Simulation summary

a mean-field microkinetic model on optB88-vdW//rev-vdW-DF2 (worse than guessing on published processes) run on thermal ALD of Al3Sc on Al/Sc-terminated Al3Sc(111) from Sc(Me-amd)Cp2, then Al(CH3)3, doses: 10 Pa for 2 s then 100 Pa for 10 s, with 5 s purges, Me-amd: N,N'-dimethylacetamidinate (remark: this model missed its lab check; the model has no sink for the precursor's carbon, so any that stays limits growth; no growth of Al3Sc, with solid C favoured; that may be false, as this functional puts deposition too far uphill; the co-reactant alone keeps depositing its own metal) finished: net Al growth per cycle (400 °C) = 0.19 atoms/nm²
a mean-field microkinetic model on optB88-vdW//rev-vdW-DF2 (worse than guessing on published processes) run on thermal atomic layer deposition of Ni₂Al₃ from Ni(CO)₄ followed by AlH(CH₃)₂ on the Al-terminated Ni₂Al₃(10-11) surface, doses: 10 Pa for 2 s then 100 Pa for 10 s, with 5 s purges (remark: this model missed its lab check; growth from the precursor alone may be false; the model has no sink for the precursor's carbon, so any that stays limits growth; the cycles deposit an excess of the co-reactant's metal, with solid C favoured; the co-reactant alone keeps depositing its own metal; the precursor alone deposits more if its residues can form a compound) finished: net Al growth per cycle (300 °C) = 1400 atoms/nm², net Ni growth per cycle (300 °C) = 0.00 atoms/nm²
a mean-field microkinetic model on r2SCAN+rVV10//rev-vdW-DF2 (worse than guessing on published processes) run on thermal IrAl ALD (starting surface: Al/Ir-terminated IrAl(110), dose order: Ir(acac)3, AlI₃, H₂), doses: 10 Pa for 2 s then 100 Pa for 10 s then 100 Pa for 10 s, with 5 s purges, acac: acetylacetonate (remark: this model missed its lab check; the model has no sink for the precursor's carbon, so any that stays limits growth; no growth of IrAl; that may be false, as this functional puts deposition too far uphill) finished: net Al growth per cycle (400 °C) = 0.015 atoms/nm², net Ir growth per cycle (400 °C) = 0.015 atoms/nm²
a mean-field microkinetic model on r2SCAN+rVV10//rev-vdW-DF2 (worse than guessing on published processes) run on thermal atomic layer deposition of Al₃Ta from TaI₅ followed by Al(CH₃)₃ on the Al-terminated Al₃Ta(110) surface, doses: 10 Pa for 2 s then 100 Pa for 10 s, with 5 s purges (remark: this model missed its lab check; growth from the precursor alone may be false; saturation is unsure, as dense layers rebuild the surface; the cycles deposit an excess of the co-reactant's metal, with solid C favoured; the co-reactant alone keeps depositing its own metal; not yet steady) finished: net Al growth per cycle (400 °C) = 68 atoms/nm², net Ta growth per cycle (400 °C) = 0.025 atoms/nm²